alpha-ZrMo2O8: calculated and measured properties

Bulk modulus. Calculations give 35 GPa with r2SCAN+rVV10. Measurements give 17 GPa (α).